Simulation summary

compound  space group  system  method  remark  change in relaxed work of separation per Cu atom (bulk-to-surface segregation energy, negative if embrittling) [eV]  relaxed (W_sep − W_sep,pure)/W_sep,pure [%]  ideal work of separation to form two relaxed surfaces [J/m²]
TiN  Fm3̄m  cleavage through a sheet of Cu on Ti sites in the (100) plane, 2.79 Cu per nm² or 1 per 4 primitive cells of the plane, neutral cell, cut between atomic planes 2.12 Å apart, with Ti and N outermost on both sides  RPBE on rescaled r2SCAN geometries  not checked against measurements  -0.53  -11.4  1.811